DFT results

orthorhombic CsK₂CdF₅ (Immm) by r²SCAN -> cell length a 4.366 angstrom, unit-cell edge length b 6.417 angstrom, c 12.49 angstrom
monoclinic Ti₃AgAl₄ (P2/m), neutral titanium vacancy defect (VTi) (next to 8 Al and 4 Ti), 32 atoms per supercell, pure elements as reference by HSE06 (remark: doubtful: it includes the strain energy of another functional's geometry) -> ΔEf 1.91 eV
orthorhombic Pt₃Ag₅ (Cmmm) by r²SCAN -> cell volume per atom 16.4 Å3/atom
rhombohedral LiTlPb₂O₆ (R3) by LDA -> calculated largest energy gap near the Fermi level 0.210 eV, calculated energy separation between the highest filled and lowest empty states 0.210 eV
MnPd4 (I4/m), (001) surface, 5.9 Å film by r²SCAN (remark: not the ground state) -> total magnetic moment per atom 1.01 μB/atom
hexagonal SrPdIn (P6̄2m) by r²SCAN -> E_f -0.69 eV atom⁻¹
orthorhombic CaMgCu (Pbcm) by MS-PBEl -> density of states within about 0.4 eV of the Fermi energy 0.494 states/eV per atom
tetragonal Ti₂TaGe (P4/mmm) by LDA -> density of states within about 0.2 eV of the Fermi energy 0.824 states/eV per atom, average Fermi velocity 2.932 10⁵ m/s
tetragonal Nb₃Au₂ (I4/mmm), substitutional vanadium on the niobium site (next to 2 Au and 12 Nb), 1-in-15 replacement by PBEsol -> density of states within about 0.4 eV of the Fermi energy 0.666 states/eV per atom
Cs2BaI4 (C2/m), (001) surface, 9.3 Å film by HSE12 -> CBM depth below vacuum 1.50 eV
monoclinic Ag₂ZnSiO₄ (Pc), substitutional sulfur on the oxygen site (SO) (site 1 of 4), 1-in-16 replacement by r2SCAN+D4 -> calculated largest energy gap near the Fermi level 0.674 eV, calculated energy separation between the highest filled and lowest empty states 0.674 eV
(101̄0)-oriented hexagonal Sc₃Zn₄Si₂ surface (P6̄2m), 11.1 Å thick by r2SCAN+D3(BJ)-ATM -> density of states within about 0.2 eV of the Fermi energy 0.355 states/eV per atom
orthorhombic Ba₂Au₃Cu (Fmmm) by vdW-DF3-opt2 -> density of states within about 0.4 eV of the Fermi energy 0.397 states/eV per atom
rhombohedral InGa₂Al₄N₇ (R3m), substitutional carbon on the nitrogen site (CN) (site 5 of 7), 1-in-21 replacement by r²SCAN -> cell length a 3.170 angstrom, c 55.19 angstrom, average distance from the dopant site to its 4 nearest neighbors 2.055 angstrom, volumetric strain based on volume per atom 0.441 %
monoclinic Rh₂CoRu₅Ni₄ (Cm) by SOGGA (remark: doubtful: it includes the strain energy of another functional's geometry) -> energy of mixing ΔE_mix (reference states: RhCo₃Ni₂ and RhRu₃Ni₂, both in space group Amm2) 20.48 meV per atom
Ba3CaMg2 (P4/mmm) by r²SCAN -> cell length a 4.357 angstrom, c 14.63 angstrom, ρ 2.993 g/cm3, ⟨dNN⟩ 3.850 angstrom, smallest interatomic separation 3.761 angstrom